ferroelectric orthorhombic hafnium oxide, Mg–C complex (Mg_Hf–C_O), charge +2, at a 3-fold site of O, C1 symmetry, atom: the defect's C, with 2 O, 2 Hf and 1 Mg as neighbours by r²SCAN → largest eigenvalue of the on-site force-constant matrix (all other atoms held fixed) 51.7 eV/Å², on-site IFC (intermediate axis, other atoms fixed) 42.5 eV/Å², on-site force constant along the softest direction (all other atoms fixed) 12.1 eV/Å²